Computed values

Cs₃Pb₂F₁₁ in I4/mmm
functional: a fit to the RPA's screening (on r2SCAN's bands)
inverse range of the screening: 1.29 Å⁻¹

nickel disulfide in Pbca, without spin polarization
functional: r2SCAN+rVV10
calculated band gap: 0.0 eV
observed: NiS2 (vaesite, Pa-3): band gap = 0.3 eV (300 K, approximate value)

ThPtAlGe₂(101) in I4mm
functional: r2SCAN+rVV10
surface energy: 1.4 J/m²

CaYNi₄ in F4̄3m, H in an interstitial position
functional: r2SCAN
binding energy of one added H atom: 0.42 eV
volume that one added H atom takes up: 4.8 Å³
change of the cell's net moment with one H atom added: -0.73 μB

SmNiBi₂ in I4/mmm
functional: r2SCAN
remark: 4f moments left out
net magnetic moment: 0.0 μB per atom

SmPdCu4 in R3m
functional: BEEF-vdW
formation energy: -0.3 eV per atom

Co2Ni3Al4 in P-31m
functional: r2SCAN
volume: 12 Å³ per atom

La₄NiN(041) in Cmcm, without spin polarization
functional: r2SCAN
surface energy: 0.8 J/m²

Al2O3: α-Al2O3 with 1 C, 1 N and 1 O added, and 2 Al removed, in charge state −1, structure db7217
functional: PBEsol
energy from the start: 1.40 eV

LaCuSe₂ in P2₁/c
functional: HSE06
calculated least direct gap: 1.73 eV

BaSrPtAg in Pmmn, (001) surface
functional: PBE
surface energy: 0.2 J/m²

H/OH-functionalized (111) diamond (H:OH = 2:1, ε = −1%)
functional: PBEsol
remark: counted from the hydrogen-terminated face
added surface stress: -0.340 N/m